Simulation summary

1. Fe3Rh(211) slab (Fm-3m): r2SCAN work function Φ 4.18 eV
2. FeCoB(301) slab (Fmmm): PBEsol work function Φ 4.95 eV
3. MoAl12(100) slab (Im-3): r2SCAN work function Φ 4.11 eV
4. KNaTc2O6 (P4/mmm), (201) surface: r2SCAN work function Φ 3.91 eV
5. WRh(011) slab (Pmma): r2SCAN work function Φ 4.60 eV
6. FeRhAl2(111) slab (P4/nmm): r2SCAN work function Φ 4.76 eV
7. MnIr2(0001) slab (P-3m1): r2SCAN work function Φ 5.15 eV
8. zeta-phase Ta4C3(10-14) slab: r2SCAN work function Φ 3.55 eV
9. Sc2BiTe(10-10) slab (P63/mmc): r2SCAN work function Φ 3.97 eV
10. Ti4Al2N (P-3m1), (01-13) surface: r2SCAN work function Φ 3.91 eV
11. UTi (Pmma), (100) surface: PBEsol work function Φ 4.04 eV
12. Fe7CoRh6 (P4/mmm), (112) surface: r2SCAN work function Φ 4.53 eV
13. NiRh4In3(100) slab (Im-3m): PBEsol work function Φ 4.23 eV
14. LuTaRu4Sn2(110) slab (I41/amd): r2SCAN work function Φ 4.21 eV
15. LiBaSr2Sc2GaAs2O5(100) slab (I-4m2): r2SCAN work function Φ 3.01 eV
16. ZrNbSi (Pnma), (210) surface: r2SCAN work function Φ 4.21 eV
17. TiVN2(10-17) slab (R-3m): r2SCAN work function Φ 3.25 eV
18. Hf2Si(101) slab (Pnma): r2SCAN work function Φ 4.11 eV
19. Zr3Co (Cmcm), (021) surface, no spin: PBEsol work function Φ 3.24 eV
20. GaSnO2(01-18) slab (R-3m): r2SCAN work function Φ 3.69 eV
21. Ta2OsC(10-10) slab (P63/mmc): r2SCAN work function Φ 4.21 eV
22. MgVMo3N6(10-13) slab (P-31m): r2SCAN work function Φ 4.11 eV
23. Cr2FeP3(102) slab (P21/c): r2SCAN work function Φ 4.81 eV
24. NbCr2C2 (Cmcm), (023) surface: r2SCAN work function Φ 4.44 eV